Computed values

Crystal & Symmetry & Functional & Energy of formation [eV/atom] \\
\hline
BiTaTi & P4/nmm & r2SCAN & -0.1 \\